{"formula": "Heusler Cu2MnSn", "case": "(100) face", "xc": "r²SCAN", "surface energy [J m-2]": 0.92}
{"formula": "zircon-type ScVO4", "sg": "I4_1/amd, No. 141", "xc": "a search for surface states (r2SCAN)", "calculated extent of unoccupied surface states into the band gap [eV]": 0.00, "calculated extent of occupied surface states into the band gap [eV]": 0.26, "calculated total extent of surface states into the band gap [eV]": 0.26}
{"formula": "cubic pyrochlore Sc2Ge2O7", "xc": "PBE0", "calculated E_g (direct) [eV]": 6.50, "D_calc [g/cm³]": 5.23, "E_hull (compound itself excluded from the hull) [meV per atom]": 19}
{"formula": "Hf16F", "sg": "P-3m1, No. 164", "case": "no spin", "xc": "r²SCAN", "V/N [Å³ per atom]": 21.4}
{"formula": "HfTi3N4", "sg": "Pm-3m, No. 221", "xc": "r²SCAN", "total magnetic moment per atom [μB per atom]": 0.00}
{"formula": "Cs2PbTe3", "sg": "Pnma, No. 62", "case": "(013) face", "xc": "r2SCAN+rVV10", "surface energy [J m-2]": 0.24}
{"formula": "Zn5In2Te8", "sg": "I-4m2", "xc": "HSE", "calculated E_g (direct) [eV]": 1.48}
{"formula": "Rb2PtTe2", "sg": "Immm, No. 71", "xc": "r2SCAN+rVV10", "modulus of rigidity [GPa]": 10, "E-modulus [GPa]": 27}